Simulation summary

α-cristobalite SiO2(101) with 4.9 single silanols per nm², reaction O-WF5* + H2S → O-WF4(SH)* + HF (co-reactant's ligand exchange; following O-H* + WF6 → O-WF5* + HF; the grafted W is bonded to one O of the surface), 1.63 nm² cell
functional: r²SCAN+rVV10
length of the new W-S bond in the product: 2.38 Å
length of the new H-O bond in the product: 0.97 Å